Computed values

According to HSE, rutile SnO₂ (+2.4% axial strain in the [100] direction) has a calculated VBM–CBM gap of 2.82 eV. Experimentally, SnO2 (P42/mnm) has a band gap of 3.6 eV (n-type).